When Co (hcp, P63/mmc) is measured, the bulk modulus is 190.3 GPa (298 K, self-consistent average of single-crystal elastic constants). According to DFT (PBEsol), cobalt metal (Co) in No. 223 has a bulk modulus B_0 of 234 GPa.
At the DFT (PBEsol) level, CaBi2ZrO6 in No. 146 shows a threshold energy for strong absorption (10 per micrometer) of 3.295 eV, a reflectance at 589 nm of 20.47 %, a n at 589 nm of 2.653, an Im(ñ) at 589 nm of 0.000, a n at 193 nm of 1.758 and an Im(ñ) at 193 nm of 1.702.
At the DFT (PBEsol) level, K2SBr3F3 in No. 42 shows a cell volume per atom of 25.2 Å3/atom.
At the DFT (PBEsol) level, Mn3Pt5 in No. 10 (biaxial ε_∥ = +0.5%, (001) plane) shows a magnetization M of 0.00 μ_B/atom.